Calculated properties

monoclinic Li5TaO5 (space group C2/m) / DFT-HSE06 / calculated electronic band gap 5.40 eV